At the LAK on r²SCAN geometries level, a Ga atom (bonded to 4 O at 1.83 to 1.88 Å) (the higher in coupling of 2 such) in amorphous InGaO_x (In/Ga = 1/1) (defect-free, quenched sample 6) (remark: such values missed their lab check; a learned potential made the glass) shows a ⁷¹Ga quadrupole coupling constant (C_Q) of 26.2 MHz.

At the r²SCAN with a full core hole level, an O atom (neighbours In at 2.11 Å (which has 5 O), In at 2.17 Å (5 O), In at 2.17 Å (6 O), In at 2.18 Å (6 O)) in amorphous InGaZnO_x (In/Ga/Zn molar ratio 10/1/1) (defect-free, quenched sample 6, 1 eV broadening, energy scale calibrated to ZnO's measured peak) (remark: such values missed their lab check; a learned potential made the glass) shows an O K-edge absorption onset at a cross section of 0.25 Mb of 531.97 eV, an absorption-weighted mean photon energy ⟨E⟩ at the O K edge from 528 to 548 eV of 538.43 eV, a photon energy of the 1st of 4 absorption maxima at the oxygen K edge of 533.9 eV, a position of the 2nd of 4 oxygen K-edge absorption peaks of 537.8 eV, an E_peak (O K-edge absorption, peak 3 of 4) of 539.9 eV and a position of the 4th of 4 absorption peaks at the O K edge of 545.4 eV.

At the RPBE-D3//r²SCAN+rVV10 level, CF2 on GaN(10-10) with full NH2 coverage of the top Ga atoms and full H coverage of the top N atoms (one per atom) (coverage 1.01 per nm², reacted: CH2NF2 (with NH2 from the surface, on Ga)) (remark: not checked against measurements; other products may be lower) shows a reactive adsorption energy E_ads vs. gas-phase adsorbate (more negative = stronger binding) of -2.01 eV.

At the GGA-PBEsol level, the band of the rock of CH3 bonded to Si (the 2nd highest in wavenumber of 4 such; 2 modes per cell) at the reacting site after the step SiMe3(NMe2) → SiMe3* + NMe2* on pristine InP(110) (1.5 nm² cell) (remark: the product may have lower forms) shows an intensity-weighted centroid of the harmonic frequencies of 810 cm-1.

According to r²SCAN+rVV10, the etch step SF4(g) → F (on 1 Sn) + SF3 (on 1 O) (SF4 breaking its S-F bond) on bare SnO2 rutile (110) (1.29 nm² cell) (remark: not checked against measurements; sensitive to the slab's thickness) has a reaction energy ΔE_r (product relative to isolated reactants) of -2.10 eV.

According to binary-encounter-Bethe (BEB) theory on G0W0 levels//ωB97X-D3(BJ), gaseous Co(OMe) (name: methoxocobalt) (remark: not checked against measurements; a ground state's spin is unsure; spin-contaminated) has a Maxwellian EII rate coefficient at kT_e = 2 eV of 4.6e-16 m³/s, a Maxwellian EII rate coefficient at kT_e = 3 eV of 2.8e-15 m³/s, a Maxwellian EII rate coefficient at kT_e = 5 eV of 1.5e-14 m³/s and a Maxwellian EII rate coefficient at kT_e = 10 eV of 6.7e-14 m³/s.

According to r²SCAN+rVV10//rev-vdW-DF2, the Ta(CH3)3Cl2 adsorbate on the Al termination of Al3Ta(110) with an existing C2H5 adlayer (5.0 C2H5 nm⁻²) (1.4 nm² cell) (remark: the same calculation in rev-vdW-DF2 missed its lab check on clean surfaces; it binds differently on the clean surface) has a coverage-induced change in adsorption energy from the clean surface (positive if weaker) of 0.09 eV.

According to rev-vdW-DF2 on r²SCAN+rVV10 geometries, the reaction Te-O + HF → Te-F + H-O of one molecule with one Te-O bond in amorphous phase of TeO2 (at one 1.84 Å bond picked for a low transition state and for a low product, with the attacked Te bonded to 3 O, and the leaving O to 1 Te) (remark: the same calculation in r2SCAN+rVV10 missed its lab check on reaction energies; a learned potential made the glass; the molecule splits at another bond first; the attacked bond doesn't fully break) has a ΔE_r with respect to the isolated gas molecule and the empty glass host (exothermic if < 0) of -0.95 eV.

At the G0W0@ωB97X-D3(BJ)//ωB97X-D3(BJ) level, gaseous CoCl2(AsH3) (name: (arsine)dichlorocobalt) (remark: not checked against measurements) shows an ionisation energy of occupied level 7, counted from the highest, degenerate levels grouped of 11.4 eV, an ionisation energy of occupied level 8, counted from the highest, degenerate levels grouped of 11.5 eV, an ionisation energy of occupied level 9, counted from the highest, degenerate levels grouped of 11.6 eV, an ionisation energy of occupied level 10, counted from the highest, degenerate levels grouped of 11.7 eV, an ionisation energy of occupied level 11, counted from the highest, degenerate levels grouped of 11.9 eV and an ionisation energy of occupied level 12, counted from the highest, degenerate levels grouped of 12.1 eV.

At the ωB97X-D3(BJ) level, the gas-phase ligand exchange BBr(CH3)2 + Al(CH3)3 → B(CH3)3 + Al(CH3)2Br shows a Δ‡S at 298 K and 1 bar (singlet PES, referenced to separated reactants) of -195.2 J/(mol K) and a ZPE correction to the singlet barrier height measured from the isolated reactants of 8.2 kJ/mol.

At the r²SCAN+rVV10 level, the band of the O-H stretch of hydrogen-bonded OH bonded to Si (the 3rd highest in wavenumber of 3 such; one mode per cell) at the reacting site before the step O-H* + (O)2Hf(NEtMe)2* → (O)3Hf(NEtMe)* + HNEtMe (earlier: Hf(NEtMe)4 binds at O-H and loses NEtMe as HNEtMe, then the grafted group loses NEtMe as HNEtMe to another O-H) on amorphous SiO2 with a surface OH density of 4.1 nm⁻² (1.5 nm² cell) (remark: not checked against measurements; one small patch, and a learned potential made the glass) shows an absolute IR intensity A per cell (E-field perpendicular to the surface) of 0.0 km/mol.

At the r²SCAN+rVV10//rev-vdW-DF2 level, adsorbed H2O on Mo(321) with preadsorbed F at 10.8 atoms/nm² (1.11 nm² cell) (remark: the same calculation in rev-vdW-DF2 missed its lab check on clean surfaces) shows an adsorption energy (negative values indicate binding) of -0.59 eV.

At the GGA-PBEsol level, the band of the wag of NH2 bonded to Hf and Si (mixed with the twist of NH2 bonded to Hf and Si; the higher in wavenumber of 2 such; one mode per cell) at the reacting site before the step N-HfCl(NH2)2* + NH3 → N-Hf(NH2)3* + HCl (earlier: HfCl4 binds at N-H and loses Cl as HCl, then NH3 replaces the grafted group's Cl with NH2, releasing HCl (twice)) on (0001) surface of β-Si3N4 bearing 6.0 NH2 and 6.0 NH per square nanometer (1.5 nm² cell) (remark: such values missed their lab check in r2SCAN+rVV10) shows a harmonic vibrational wavenumber ν̃ of 933 cm-1.

At the DD-PBE0 on HSE06 geometries level, a silicon–vacancy defect pair (Si_B–V_B) in c-boron nitride (charge -1, spin 1/2, about Cs symmetry, nucleus: B with 4 N at 1.52 to 1.58 Å, 1.52 Å from the atom with the most spin, mean of 2 alike) shows an isotropic hyperfine parameter a for ¹¹B of -20.0 MHz, an axial part b of the boron-11 hyperfine tensor (where A∥ = a + 2b) of 3.06 MHz, a ¹¹B nuclear quadrupole coupling eQV_zz/h of 0.42 MHz and a Voronoi spin population of the atom of -0.007 electrons.

According to RPBE on rescaled r²SCAN geometries, S trapped at a vacancy of Sc in ScAl (space group Pm-3m) (S next to 7 Sc and 3 Al, one Al atom moved from its own site to a site of Sc) (remark: not checked against measurements) has an interstitial S–vacancy binding energy without zero-point correction (positive = attractive) of 0.51 eV and an E_b(S–vacancy) for interstitial S (positive = bound, incl. r²SCAN ZPE) of 0.54 eV.

According to rev-vdW-DF2//r²SCAN+rVV10, MoO2Cl2 adsorbed on AlN(10-10), with one F on each top Al and one H on each top N (coverage 1.08 per nm², intact) (remark: not checked against measurements) has an E_ads (negative for stable adsorption) of -0.61 eV.

According to LDA on r²SCAN+rVV10 geometries, a freestanding Hf0.5Zr0.5O2 membrane with (-111) faces and 6 cation layers, derived from the monoclinic P21/c polymorph (Hf and Zr in alternate planes, bare, doped with 1 La for Hf and 1 F for O per 44 Å² cell, dopants in the middle layers) (remark: not checked against measurements) has a La solution energy with hexagonal La2O3 and HF as sources and monoclinic HfO2 and H2O as sinks of -0.108 eV per La and an absolute change in vacuum-level offset upon doping of 0.34 eV.

At the DD-PBE0 on HSE06 geometries level, a fluorine–titanium defect pair (F_O–Ti_Hf) in hafnium zirconate (space group Pc) (polar orthorhombic phase, Hf and Zr in alternate (001) planes, charge +2, spin 1/2, on the O site with 1 Hf and 2 Zr at a mean 2.11 Å, about C1 symmetry, nucleus: Hf with 7 O at 2.11 to 2.22 Å, 2.16 Å from the atom with the most spin) shows a Voronoi spin population of the atom of -0.006 electrons.

According to r²SCAN ΔSCF, an In atom (neighbours O at 2.02, 2.11, 2.14 and 2.23 Å; nearest metal Ga at 2.95 Å; 2.4 Å from the defect) at an O vacancy (charge +2; the missing O was bonded to 2 In and 1 Ga; nearest metals Ga at 2.0 Å, In at 2.4 Å, In at 2.4 Å, Zn at 3.1 Å and Ga at 3.3 Å) in amorphous InGaZnO_x (In/Ga/Zn molar ratio 2/1/2) (remark: not checked against measurements; a learned potential made the glass; without the cell's charged background, about 0.2 eV higher per unit of positive charge) has a ΔE_B(In 3d) with respect to the pristine-film In average of 0.97 eV.

According to HSE06 on r²SCAN geometries, a Zn atom (bonded to 5 O; 3.90 Å from the defect) at an O vacancy with one H 3.6 Å away (charge -1; as H on metal; the missing O was bonded to 2 In and 1 Zn; the metals nearest to the vacant site are In at 1.6 Å, In at 2.1 Å, In at 2.2 Å, Zn at 2.6 Å and Zn at 3.1 Å) in amorphous InGaZnO_x (In/Ga/Zn molar ratio 3/1/1) (remark: such values missed their lab check; a learned potential made the glass; it may ionize in a larger cell; metals trap two of the electrons, and in HSE06 such forms are almost never as stable as charge +1) has a ⁶⁷Zn quadrupolar coupling constant C_Q of 24.5 MHz.

According to r²SCAN+rVV10//rev-vdW-DF2, AlH(CH3)I* on Al/Cu-terminated η2-CuAl(001), Miller indices in the b < c < a setting (remark: the same calculation in rev-vdW-DF2 missed its lab check) has an adsorption energy (negative values indicate binding) of -2.35 eV and a ΔE_form (ref. Al(s), CH4(g), HI(g), H2(g)) of -2.18 eV.

At the r²SCAN with semicore states level, an O atom (bonded to 1 In, 1 Ga and 2 Zn at 1.86 to 2.26 Å) in amorphous InGaZnO_x (In/Ga/Zn molar ratio 2/1/3) (defect-free, quenched sample 3) (remark: such values missed their lab check; a learned potential made the glass) shows a nuclear quadrupole coupling constant C_Q of ¹⁷O of -2.07 MHz.

At the r²SCAN level, an H interstitial defect near the HfO2–GaAs(110) interface (1.9 Å into the GaAs from interface 2, the lower (110) face of GaAs against HfO2, bonded to 1 As + 1 Ga at charge +1, bonded to 1 Ga at charge -1) (remark: one site in one model; one charge is only metastable; includes a wider rearrangement of the stack; not converged with the cell's size; the same calculation in HSE06 missed its lab check) shows a trap energy E_T − E_V for the 0/-1 transition, with respect to the GaAs valence band of -0.24 eV.

According to harmonic transition-state theory on rev-vdW-DF2, the reaction Ir(Me-amd)(CO)2* + O* → Ir(Me-amd)(CO)* + CO2* on Ir(111) precovered with 7.4 O per nm² (1.61 nm² cell, Me-amd: N,N'-dimethylacetamidinate) (remark: this method missed its lab check on clean surfaces' barriers; the barrier may be too high, as the path starts above the reactants' lowest state; the barrier may be too low, as DFT didn't follow the whole path; DFT didn't follow the whole path; may be too fast, as any rise to the separated fragments isn't counted) has a log10 of the forward reaction rate per site in s⁻¹ at unit coverages and 200 °C of -3.1, a log10 of the forward reaction rate per site in s⁻¹ at unit coverages and 300 °C of -0.1 and a log10 of the forward reaction rate per site in s⁻¹ at unit coverages and 400 °C of 2.1.

According to HSE06 on r²SCAN+rVV10 geometries, a bilayer of boron phosphide on WSSe (S-W-Se from the bottom) in AbA Bc stacking (sites lettered from the bottom, anions in capitals, strained to a common lattice) (remark: not checked against measurements) has a computed VBM–CBM gap of 1.22 eV.

According to HSE, a gallium–fluorine defect pair (Ga_In–F_i) in bixbyite diindium trioxide (charge 0, spin 1/2, on the In site with 6 O at a mean 2.18 Å, about C1 symmetry, nucleus: F with 2 In at 2.11 to 2.14 Å and 1 O at 2.34 Å, part of the defect, 2.34 Å from the atom with the most spin) (remark: in a test radical the isotropic part was over 25% off the all-electron value) has a Fermi contact hyperfine constant for ¹⁹F of 97.9 MHz and a ¹⁹F dipolar hyperfine coupling T (A∥ = A_iso + 2T) of 102 MHz.

According to optB88-vdW//rev-vdW-DF2, the reaction 15 NiSi2(s) + Ni(EtCp)2(g) → 16 NiSi(s) + 14 SiC(s) + 9 H2(g) (remark: this method missed its lab check, putting depositions too far uphill) has an electronic contribution to the reaction energy of -11.06 eV, a ΔG_rxn (200 °C, each gas at 1 bar) of -16.27 eV, a ΔG_rxn (300 °C, each gas at 1 bar) of -16.93 eV and a ΔG_rxn (400 °C, each gas at 1 bar) of -17.62 eV.

At the ωB97M-V/SMD//B3LYP-D4 with no outer waters and a literature proton hydration energy level, the dissociation of aqueous [Ti(C6H5O2)(OH)(H2O)4]²⁺ into [Ti(C6H4O2)(OH)(H2O)4]⁺ and H⁺ (ligand, in any protonation state: catecholate) (remark: this method missed its lab check; the method's mean absolute error on like measurements is 4.1 log units) shows an acid dissociation constant (pKa) at 25 °C of -5.2 and a standard-state reaction Gibbs free energy (25 °C) of -29.8 kJ/mol.

At the binary-encounter-Bethe (BEB) theory on Hartree-Fock orbitals with an ωB97M-V threshold level, gaseous InMe2(SMe) (name: (methanethiolato)dimethylindium) (remark: this method missed its lab check) shows a maximum total EI cross section of 16.9 Å².

According to HSE06 on r²SCAN geometries, Cu substituting for Zn at an intrinsic stacking fault (ISF) on (111) in zinc monosulfide (space group F-43m) (charge -1) (remark: not checked against measurements) has a dopant segregation energy at the site closest to the fault plane, taken from the side of the polar fault with the lower dopant energy, negative values meaning segregation is favored of 0.030 eV and a dopant segregation energy at the most favorable site near the fault, taken from the side of the polar fault with the lower dopant energy, negative values meaning segregation is favored of -0.004 eV.

According to r²SCAN, the 14 O atoms (those within 4 Å of the defect) at an O vacancy holding one H (charge +1; as H on metal; the missing O was bonded to 2 Ga; nearest metals Ga at 1.8 Å, Ga at 2.0 Å, Ga at 2.7 Å, In at 3.3 Å and In at 3.6 Å) in amorphous In-Ga oxide (In:Ga = 1:2) (remark: not checked against measurements; a learned potential made the glass; without the cell's charged background, about 0.2 eV higher per unit of positive charge) has an average initial-state O 1s core-level binding energy shift relative to the same atoms in the defect-free structure of 0.16 eV.

According to HSE06 ΔSCF on r²SCAN geometries, an O atom (of a hydroxyl; neighbours Ga at 1.89 Å (which has 4 O), Zn at 2.10 Å (5 O), Zn at 2.21 Å (4 O); H at 0.977 Å; 0.98 Å from the defect) at interstitial H (charge +1; as a hydroxyl; nearest metals Zn at 2.3 Å, Ga at 2.5 Å, Ga at 2.6 Å, Zn at 2.7 Å and Ga at 3.1 Å) in amorphous InGaZnO_x (In/Ga/Zn molar ratio 1/3/6) (remark: a learned potential made the glass; without the cell's charged background, about 0.2 eV higher per unit of positive charge) has a ΔE_B(O 1s) with respect to the pristine-film O average of 2.24 eV.